CHOH adsorbed on Ru(0001) precovered with 1,5-cyclooctadiene at 1.3 molecules per nm² (1.59 nm² cell, cod: 1,5-cyclooctadiene) was studied in rev-vdW-DF2 (remark: this method missed its lab check on clean surfaces; an adsorbed state may be short-lived; the clean surface's cell may differ in width), where its ΔE_ads relative to the clean surface (positive = weaker adsorption) equals 0.17 eV.
Within optB88-vdW//rev-vdW-DF2, MoO2I2 adsorbed on Mo(321) precovered with 12.6 NH per nm² (1.11 nm² cell) (remark: the same calculation in rev-vdW-DF2 missed its lab check on clean surfaces; it may split as it lands; the clean surface was searched harder than the layer) is found to have a ΔE_ads relative to the clean surface (positive = weaker adsorption) of 2.76 eV.
Within RPBE//rev-vdW-DF2, atomic H coadsorbed with Cp on Ir(211) (Cp preadsorbed at 1.6 per nm²) (slab area 1.82 × 10⁻¹⁴ cm² per cell) (remark: the same calculation in rev-vdW-DF2 missed its lab check on clean surfaces; the clean surface's cell may differ in width) is found to have a ΔE_ads relative to the clean surface (positive = weaker adsorption) of 0.01 eV.